Simulation summary

| Compound | Case | Method | Remark | Quadrupole coupling C_Q of ¹⁷O [MHz] | Field-gradient asymmetry η |
|---|---|---|---|---|---|
| amorphous InGaZnO4 | O atom (bonded to 3 In at 2.08 to 2.14 Å), defect-free, quenched sample 4 | r²SCAN | such values missed their lab check; a learned potential made the glass | 4.62 | 0.54 |